Calculated properties

| Crystal | Case | Theory | Remark | Segregation energy from a substitutional site in bulk Ir (negative if bound) [eV] |
|---|---|---|---|---|
| Pd at the Ir Σ11 (113) symmetric tilt GB with [1-10] tilt axis (fcc) | most compressed Ir substitutional site, solute coverage 1/0.86 nm⁻² | r²SCAN | this method missed its lab check | -0.02 |